Computed values

4H-SiC in P63mc, Mg on Si's site next to Mg on Si's site, 4H polytype, charge -1, spin 3/2, on the hexagonal site of Si and the quasi-cubic site of Si, about C1 symmetry | DD-PBE0 on HSE06 geometries (remark: such values missed their lab check; not corrected for spin contamination; values under 150 MHz may be the supercell's) | axial ZFS DSS from the spin-spin interaction alone: 504 MHz | magnitude of the transverse zero-field splitting from dipolar spin-spin coupling alone: 123 MHz
cubic diamond (C), complex of a Mg substitutional and a Be substitutional, charge 0, spin 1, about C3v symmetry | DD-PBE0 on HSE06 geometries (remark: such values missed their lab check; not corrected for spin contamination) | axial ZFS DSS from the spin-spin interaction alone: 2381 MHz | magnitude of the transverse zero-field splitting from dipolar spin-spin coupling alone: 0.00 MHz
zincblende GaP in No. 216, complex of a missing Ga atom and a Te-on-P substitution, charge +1, spin 3/2, about C3v symmetry | r2SCAN on HSE06 geometries (remark: such values missed their lab check; the ground state is unsure; not corrected for spin contamination) | axial ZFS DSS from the spin-spin interaction alone: 384 MHz | magnitude of the transverse zero-field splitting from dipolar spin-spin coupling alone: 0.00 MHz